Simulation summary

Within GGA-PBEsol, the (100) CuIrS2 surface (P2/m, #10) (film 5.9 angstroms in thickness) is found to have an ionization energy of 4.34 eV.
Within SCAN+rVV10, the (001) K2HgCl4 surface (C2/m, #12) (film 6.9 angstroms in thickness) is found to have an ionization energy of 6.28 eV.
Within DFT-LDA, the (010) BiSeI surface (Pnma, #62) (film 4.2 angstroms in thickness) is found to have an ionization energy of 6.16 eV. In the lab, BiSeI (Pnma) shows an ionisation energy of 6.3 eV (approximate; BiOI contamination observed on sample surface).
Within r²SCAN, the (11-20) W2TiSiC4 surface (P3m1, #156) (film 8.0 angstroms in thickness) is found to have an ionization energy of 4.48 eV.
Within r²SCAN, the (001) Ca3CrN3 surface (Cmcm, #63) (film 5.0 angstroms in thickness) is found to have an ionization energy of 3.27 eV.
Within r2SCAN+D3(BJ)-ATM, an atomically thin sheet of In2SeS is found to have an ionization energy of 6.40 eV.
the (001) MoGe2O6 surface (C2/c, #15) (film 10.6 angstroms in thickness) was studied in HSE, where its ionization energy equals 6.67 eV.
the (100) In4AlAs2Sb3 surface (Imm2, #44) (film 8.9 angstroms in thickness) was studied in r²SCAN, where its ionization energy equals 4.84 eV.